Simulation summary

r2SCAN+rVV10 run on NiV2Se6 (C2/m, monoclinic) finished: vertical distance between the top and bottom atoms of a layer = 3.66 Å, d_interlayer (bulk) = 6.13 Å, minimum interlayer atom–atom distance = 3.50 Å
r2SCAN+rVV10 run on Nb2WSeS5 (Cm, monoclinic) finished: vertical distance between the top and bottom atoms of a layer = 3.26 Å, lattice strain on going from bulk to free-standing monolayer = 0.0 %, d_interlayer (bulk) = 6.16 Å, minimum interlayer atom–atom distance = 3.46 Å
r2SCAN+rVV10 run on Ca2CuSi (R3m, rhombohedral) finished: vertical distance between the top and bottom atoms of a layer = 3.62 Å, lattice strain on going from bulk to free-standing monolayer = 1.8 %, d_interlayer (bulk) = 7.47 Å, minimum interlayer atom–atom distance = 4.30 Å
r2SCAN+rVV10 run on RbAgBi2Br8 (P-1, triclinic) finished: vertical distance between the top and bottom atoms of a layer = 3.42 Å, d_interlayer (bulk) = 6.11 Å, minimum interlayer atom–atom distance = 3.75 Å
r2SCAN+rVV10 run on HfSnSe4 (P2/m, monoclinic) finished: vertical distance between the top and bottom atoms of a layer = 3.14 Å, d_interlayer (bulk) = 6.20 Å, minimum interlayer atom–atom distance = 3.74 Å
r2SCAN+rVV10 run on PaHBr2 (R3m, rhombohedral) finished: vertical distance between the top and bottom atoms of a layer = 4.10 Å, lattice strain on going from bulk to free-standing monolayer = 0.0 %, d_interlayer (bulk) = 7.23 Å, minimum interlayer atom–atom distance = 3.85 Å
r2SCAN+rVV10 run on Ba3Au (Cmcm) finished: vertical distance between the top and bottom atoms of a layer = 4.52 Å, d_interlayer (bulk) = 7.34 Å, minimum interlayer atom–atom distance = 4.51 Å
r2SCAN+rVV10 run on ScCl (R-3m, rhombohedral) finished: vertical distance between the top and bottom atoms of a layer = 5.78 Å, lattice strain on going from bulk to free-standing monolayer = 0.0 %, d_interlayer (bulk) = 8.85 Å, minimum interlayer atom–atom distance = 3.67 Å
r2SCAN+rVV10 run on MoSe2 (P-6m2) finished: vertical distance between the top and bottom atoms of a layer = 3.31 Å, lattice strain on going from bulk to free-standing monolayer = 0.0 %, d_interlayer (bulk) = 6.75 Å, minimum interlayer atom–atom distance = 3.75 Å
r2SCAN+rVV10 run on Ce2Te5 (Cmcm) finished: vertical distance between the top and bottom atoms of a layer = 18.51 Å, d_interlayer (bulk) = 22.19 Å, minimum interlayer atom–atom distance = 4.33 Å
r2SCAN+rVV10 run on AuSBr (P21/c, monoclinic) finished: vertical distance between the top and bottom atoms of a layer = 4.13 Å, d_interlayer (bulk) = 6.29 Å, minimum interlayer atom–atom distance = 3.34 Å
r2SCAN+rVV10 run on SnO (Pbcm, orthorhombic) finished: vertical distance between the top and bottom atoms of a layer = 2.65 Å, d_interlayer (bulk) = 5.86 Å, minimum interlayer atom–atom distance = 3.90 Å
r2SCAN+U+rVV10 run on MoAs2O7 (P21/c) finished: vertical distance between the top and bottom atoms of a layer = 5.98 Å, d_interlayer (bulk) = 6.43 Å, minimum interlayer atom–atom distance = 2.76 Å
r2SCAN+rVV10 run on Co2TaTe3 (P21/m, monoclinic) finished: vertical distance between the top and bottom atoms of a layer = 3.88 Å, d_interlayer (bulk) = 6.92 Å, minimum interlayer atom–atom distance = 3.89 Å
r2SCAN+rVV10 run on NaPdBr4 (P21/c, monoclinic) finished: vertical distance between the top and bottom atoms of a layer = 2.96 Å, d_interlayer (bulk) = 5.84 Å, minimum interlayer atom–atom distance = 3.57 Å
r2SCAN+rVV10 run on C4H5CdClN2O3 (P21/c, monoclinic) finished: vertical distance between the top and bottom atoms of a layer = 7.27 Å, d_interlayer (bulk) = 6.31 Å, minimum interlayer atom–atom distance = 1.70 Å